DFT results

| compound | space group | case | theory | remark | result |
|---|---|---|---|---|---|
| clean Si(001) 2×1 | - | reaction GeH3CH3(g) → GeH2CH3* + H* (dissociative adsorption) at neighbouring atoms of two dimers in one row (bare Si and bare Si), 2.36 nm² supercell | r2SCAN+rVV10 | this method missed its lab check on barriers | energy barrier measured from the adsorbed state 0.41 eV; transition-state energy relative to the separated reactants -0.23 eV |
| monoclinic InGaZnO4 | P2/m | pair made of a fluorine atom occupying an oxygen lattice site and a lithium atom occupying a zinc lattice site (FO–LiZn), Ga and Zn ordered in rows, charge +2, spin 1, on the O site with 3 In and 1 Zn at a mean 2.12 Å, about C1 symmetry, nucleus: Ga with 5 O at 1.85 to 2.09 Å, 1.97 Å from the atom with the most spin, mean of 2 alike | DFT-HSE06 | the isotropic part lacks core polarization | ⁶⁹Ga principal hyperfine coupling constant (smallest in magnitude) -32.4 MHz; intermediate-magnitude principal value of the ⁶⁹Ga hyperfine tensor -33.6 MHz; ⁶⁹Ga A-tensor eigenvalue of largest magnitude -34.5 MHz |
| (0001)-oriented wurtzite-phase ZnO, surface-hydroxylated to 5.6 bridging OH groups/nm² | - | C atom (in C2H5O3Zn; bonded to 2 H, C and Zn) of the adsorbed product of the step O-ZnEt* + O3 → O-Zn(CH2CH2-OOOH)* (earlier: ZnEt2 binds at O-H and loses Et as C2H6), at a coverage of 0.92/nm² | PBEsol ΔSCF on r2SCAN+rVV10 geometries | not checked against measurements; the slab has an unscreened polarization field; the product may have lower forms | core-level C 1s binding-energy shift (relative to C bonded to 2 H, C and Zn in gaseous ZnEt2) -2.08 eV |
| gas-phase dissociation SeH(SiMe3) → Se(SiMe3) + H | - | - | CCSD(T)//ωB97X-D3(BJ) | not checked against measurements | BDE(0 K) 3.29 eV |
| TiN(111), with a full layer of NH in the places of the next N versus amorphous SiO2 with 4.1 OH per nm² | - | initial uptake of RuO4 with no inhibitor, 10 Pa precursor partial pressure | transition-state theory on rev-vdW-DF2//r2SCAN+rVV10 (no better than guessing on published processes) | this method missed its lab check on sticking probabilities; first steps on ideal surfaces, not a film's selectivity; one patch of a glass that a learned potential made; the limits are for a further step that takes 1 s or no time; the slab has a lower form; this approach missed its lab check on selectivity; uptake on NH-covered TiN may be too high | lower limit of log10 of the uptake rate on NH-covered TiN over that on SiO2 (150 °C) 12.2; lower limit of log10 of the uptake rate on NH-covered TiN over that on SiO2 (250 °C) 10.7; lower limit of log10 of the uptake rate on NH-covered TiN over that on SiO2 (350 °C) 9.4; upper limit of log10 of the uptake rate on NH-covered TiN over that on SiO2 (150 °C) 24.7; upper limit of log10 of the uptake rate on NH-covered TiN over that on SiO2 (250 °C) 23.1; upper limit of log10 of the uptake rate on NH-covered TiN over that on SiO2 (350 °C) 21.7 |
| GeH4 on an amorphous SiO2 film surface with [OH] = 4.1 nm⁻² | - | intact molecule, surface coverage 0.69 nm^-2 | r2SCAN+rVV10 | one small patch, and a learned potential made the glass; the surface is metastable, as it has a lower form | shortest non-bonded adsorbate Ge to surface O distance 3.29 Å; largest change in Ge-H bond length on adsorption 0.011 Å |
| rhombohedral Zr3O | R32 | r2SCAN-relaxed structure | DFT-r2SCAN | - | ρ₀λ product along a (constant mean free path approximation) 58.6 ×10⁻¹⁶ Ω m²; (ρ₀λ)_c, constant mean free path 26.9 ×10⁻¹⁶ Ω m²; resistivity-mean free path product ρλ in the constant-λ approximation (from the orientationally averaged conductivity) 42.1 ×10⁻¹⁶ Ω m² |
| polar orthorhombic (Pca21) HfO2 with In on 18.8% of the cation sites and compensating vacancies on 4.69% of the O sites | - | stress-free, one quasi-random Hf26In6O61 cell, single domain, axis 1 the long one and 3 along the polarization as counted from fluorite | r2SCAN+rVV10 | not checked against measurements | e31 0.00 C m⁻²; e32 -0.32 C m⁻²; e15 0.13 C m⁻²; e24 0.82 C m⁻² |
| tetragonal (P42/nmc) Hf0.5Zr0.5O2:Y,H with Y at a cation-site fraction of 3.12% and H at an anion-site fraction of 1.56% | - | unstressed, disorder represented by a single Zr16Hf15YO63H quasirandom cell | r2SCAN+rVV10 | not checked against measurements | arithmetic mean of the Voigt and Reuss bulk moduli 197 GPa; isotropic aggregate shear modulus, (GV + GR)/2 72 GPa |
| gaseous tris(methylcyclopentadienyl)yttrium (Y(MeCp)3) | - | C atom (bonded to 3 H and C; one of 3 alike), free gas-phase molecule | HSE06 ΔSCF on r2SCAN+rVV10 geometries | its lab check passed, but lacked some of these elements | EB(C 1s) (E_vac = 0, calibrated to one experimental line) 290.58 eV; C 1s XPS peak shift in binding energy, referenced to C with 4 bonded H neighbours in CH4 vapour -0.26 eV |
| gaseous ZrC14H28O5, the monomer of Zr2(acac)2(OiPr)6 | - | from the crystal with space group P-1, 1 formula unit per primitive cell | rev-vdW-DF2 | - | molecular dipole moment 2.57 D; lowest harmonic wavenumber 10 cm-1 |
| gas-phase reaction ScCp2(hmds) → ScCp2 + hmds | - | hmds: bis(trimethylsilyl)amido | r2SCAN-D4//PBE0-D3(BJ) | not checked against measurements | bond strength as the dissociation enthalpy at T = 298 K 394.7 kJ/mol |